| formula | case | method | remark | anharmonic wavenumber (Morse estimate) [cm-1] |
|---|---|---|---|---|
| (101) surface of α-cristobalite SiO2 with 4.9 Q³ silanols/nm² | band of the O-H stretch of hydrogen-bonded OH bonded to Si (one mode per cell) at the reacting site after the step O-H* + HfCl4 → O-HfCl3* + HCl, 1.6 nm² cell | r2SCAN+rVV10 | such values missed their lab check in r2SCAN+rVV10; the product may have lower forms; rough for a hydrogen-bonded group | 3417 |